Simulation summary

| Compound | Symmetry | Theory | Magnetic moment [μ_B/atom] |
|---|---|---|---|
| LaScF6 | Fm-3m | r²SCAN+U | 0.00 |
| IrBi2 | Pbcn | r2SCAN meta-GGA | 0.00 |
| NaPd2O4 | Pm | GGA-PBEsol | 0.00 |
| ScPtAl | P-62m | r2SCAN meta-GGA | 0.00 |